Within hybrid DFT (HSE06), Mg2ZnHg7S6Se4 (C2, no. 5) is found to have a calculated energy gap of 1.04 eV.